| Formula | Symmetry | Case | Method | Remark | Defect formation energy [eV] |
|---|---|---|---|---|---|
| CaLaAgSe3 | P21/m | neutral missing Se atom (VSe) (next to 1 Ag), 24-atom supercell, referenced to the pure elements | r2SCAN | - | 3.50 |
| Pd4Ga3Ge | R3 | neutral missing Ge atom (VGe), 32-atom supercell, referenced to the pure elements | HSE06 | doubtful: it includes the strain energy of another functional's geometry | 1.41 |
| Cd7ZnSe8 | Cm | neutral Se vacancy (site 8 of 8), 32-atom cell, from the pure elements | PBEsol | - | 2.56 |
| TlCdSbCl6 | P312 | neutral missing Cl atom (VCl), 27-atom supercell, referenced to the pure elements | PET-OMat-S (machine-learned potential) | - | 2.66 |
| HfTa5C6 | P-3m1 | neutral missing Ta atom (VTa) (site 2 of 3), 48-atom supercell, referenced to the pure elements | r2SCAN+SOC | doubtful: it includes the strain energy of another functional's geometry | 4.03 |
| ordered Hf1.5Ti0.5Pd | P4mm | neutral missing Pd atom (VPd) (13-fold site), 24-atom supercell, referenced to the pure elements | HSE06 | doubtful: it includes the strain energy of another functional's geometry | 2.85 |
| TiSn2PtSe8 | P3m1 | neutral interstitial O atom (O_{i}), 36-atom supercell, referenced to the pure elements | SevenNet-l3i5 (machine-learned potential) | doubtful: it includes the strain energy of another functional's geometry | -0.50 |
| V2CSi | P63/mmc | neutral missing Si atom (Va_{Si}), 32-atom supercell, referenced to the pure elements | TM | doubtful: it includes the strain energy of another functional's geometry | 2.24 |
| HfIr6Si4 | P-6m2 | neutral Ir vacancy (12-fold site), 33-atom cell, from the pure elements | HSE06 | doubtful: it includes the strain energy of another functional's geometry | 1.97 |
| Sc3CoAl5 | Amm2 | neutral Sc antisite on the Al site (ScAl) (6-fold site), 36-atom supercell, referenced to the pure elements | PET-OMat-S (machine-learned potential) | - | 1.01 |
| TiSn4Se10 | - | neutral missing Se atom (VSe) (site 5 of 5) in a sheet, 30-atom supercell, referenced to the pure elements | HSE06 | doubtful: it includes the strain energy of another functional's geometry | 1.42 |
| ScMnAl | Imma | neutral Sc-on-Mn antisite, 36-atom cell, from the pure elements | PBEsol | doubtful: the cells may be in different spin or electronic states, so their differences needn't come from the stated change | 0.51 |